Simulation summary

At the r2SCAN ΔSCF level, a complex of an As-on-Te substitution and a vacancy on the Te sublattice (AsTe–VTe) in sphalerite-type CdTe (charge +1, atom: Cd with 1 As at 2.54 Å and 2 Te at 2.81 Å, 2.5 Å from the defect) (remark: such values missed their lab check, which had only other elements) shows a binding-energy shift of the Cd 3d photoemission peak from its position in the defect-free material of 0.26 eV, a Cd 3d initial-state CLS vs. defect-free bulk of 0.22 eV and a final-state contribution to the Cd 3d core-level shift relative to the perfect crystal of 0.04 eV.